Calculations on hexagonal Nb3HfC2N2 (P-6m2, hexagonal) (on the lattice of TiNb3C2N2) with MACE-MPA-0 (machine-learned potential) yield a bulk modulus B_0 of 396 GPa.